Computed values

Cu3SSe3Ta (space group #160) by DFT (PBEsol) -> volume 21.4 Å³ per atom
FrYSe2 (space group R-3m), +1.6% uniaxial strain along [11-20], other dimensions held by DFT (PBEsol) -> calculated band gap 1.67 eV
BGaNP (space group #26) by DFT (PBEsol) -> formation energy -0.38 eV per atom
Zr2GaC (space group R3m) by PET-OMat-S (machine-learned potential) (remark: without LO-TO splitting) -> highest zone-center phonon frequency 568 cm⁻¹
In3GaTeS3 (space group Pm), +0.5% biaxial strain in the (001) plane by r2SCAN meta-GGA -> lattice constant a 4.921 Å, lattice constant b 4.023 Å, lattice constant c 10.66 Å, density 5.018 g/cm³, mean distance to the nearest neighbour 2.514 Å, shortest distance from Ga to its first shell of neighbours 2.326 Å
AsCd2I (space group #122), same cell size and shape as Cd2AsBr by PBEsol+D3 -> lowest optical phonon at the zone centre (negative if imaginary) -31.82 cm⁻¹
NbOS (space group #6) by r2SCAN+D3(BJ) -> mean distance from O to its 4 nearest neighbours 2.223 Å, mean distance from S to its 4 nearest neighbours 2.557 Å
LaLi2S3 (space group #164) by r2SCAN+SOC -> volume 21.0 Å³ per atom
AlInPdRu (space group #216) by r2SCAN meta-GGA -> density 9.486 g/cm³, mean distance to the nearest neighbour 2.708 Å, lattice constant a 6.254 Å, mean distance from the Al site to its 8 nearest neighbours 2.708 Å
NaTe (space group P63/mmc), on the lattice of NaSe by PBE0 -> calculated band gap 1.54 eV
Os3TiZr2 (space group #164) by DFT (PBEsol) -> volume 16.2 Å³ per atom
Al3Sr2Zn (space group #8) by r2SCAN meta-GGA -> density of states within about 0.2 eV of the Fermi level 0.383 states/eV per atom
MnPt4 (space group I4/m) by MACE-MPA-0 (machine-learned potential) -> volume 15.3 Å³ per atom
BGa2InSb4 (space group #6) by DFT (PBEsol) (remark: doubtful: the average over energy may be far from the value at the Fermi level itself, and can even change the other way) -> density of states within about 0.2 eV of the Fermi level 0.068 states/eV per atom
Rb2MgCl2Br2 (space group I4/mmm) by MACE-MPA-0 (machine-learned potential) (remark: without LO-TO splitting) -> highest zone-center phonon frequency 218 cm⁻¹
S2Se4Sn2Zr (space group #164) by HSE06 hybrid DFT -> calculated band gap 0.88 eV
Ir3LaPt2 (space group #191), same cell size and shape as LaIr3Ni2 by DFT (PBEsol) -> resistivity times mean free path, ρλ (along c) 9.449 10⁻¹⁶ Ω m²
CaO8Re2 (space group #164), same cell size and shape as CaMn2O8 by r2SCAN+D3(BJ) (remark: doubtful) -> lowest optical phonon at the zone centre (negative if imaginary) 55.51 cm⁻¹
C3NScSn3 (space group #6) by TASK -> mean electron effective mass 0.21 electron masses
AlNb2Mo3 (space group Cmmm) by DFT-LDA -> volume 15.7 Å³ per atom
MgO3Zn2 (space group #156), biaxially strained by +1.5% in the (0001) plane by rigid-ion Morse (force field) -> volume 12.0 Å³ per atom
BeO (space group P42/mnm), +1.5% uniaxial strain along [100] by DFT-LDA -> static dielectric constant 6.8 [measured: unstrained BeO (P63mc): static permittivity 6.4 (298 K, at 10 GHz)]
C2N2Nb3Ti (space group #123) by DFT (PBEsol) -> density of states within about 0.2 eV of the Fermi level 0.372 states/eV per atom, shear modulus (Hill average) 200.1 GPa, Young's modulus (Hill average) 496.3 GPa, elastic constant C11 728.1 GPa, elastic constant C12 116.2 GPa, elastic constant C13 114.6 GPa
zincblende MgSe, biaxially strained by -1.2% in the (001) plane by r2SCAN meta-GGA -> energy relative to the unstrained cell 1.239 meV/atom, mean in-plane stress, positive in tension -0.606 GPa